DFT results

the aqueous cleavage of the Sn-O bond of Sn(CH3)(OH)2-OSn(OH)2CH3 (a cluster model of a tin-oxo resist) by HCl, 3 further explicit waters, etchant at 1 mol/L, its parts already together, a path on which the metal first binds the new group by PBE0-D3(BJ)/SMD//B3LYP-D4 (remark: this method missed its lab check; the metal has fewer neighbors than in many solids, so may react far more easily than its film; the metal may hold too few waters; ωB97M-V's barriers on metals are below measured ones; forms with a further bridge, which can be much lower, were left out) => activation free energy at 25 °C (largest rise from the reactants or any earlier minimum) 23.2 kJ mol⁻¹, lg(k/s⁻¹) per bond from Eyring theory at 25 °C and c(preassociated etchant) = 1 mol/L 8.7
heavily doped SiGe (F-43m) with 0.926% substitution of Ge by P ([P] = 2.2×10²⁰ cm⁻³), ordered alloy, periodically repeated neutral dopants, lattice constants fixed at the undoped r2SCAN values, no SOC by TASK on r²SCAN geometries (remark: not checked against measurements) => n/N_D 1
ring-opening step cyclo[SiSiSi]* → SiSiSi* on the Mo(321) surface by rev-vdW-DF2 (remark: not checked against measurements; an adsorbate's atoms are at most weakly bonded to each other) => ΔE of reaction with adsorbates at infinite separation -1.52 eV
w-AlN:Dy with Dy at 16.7% of cation sites, unstressed, disorder represented by a single Al40Dy8N48 quasirandom cell by GGA-PBEsol (remark: the same calculation in r2SCAN+rVV10 missed its lab check) => ε_xx^∞ (x ⊥ c) 5.19, high-frequency dielectric constant parallel to the c axis 5.36